Simulation summary

HSE06 gives orthorhombic ScTiFe2Re2 [Imm2, orthorhombic] (remark: doubtful: it includes the strain energy of another functional's geometry) a heat of formation of -0.2 eV atom⁻¹.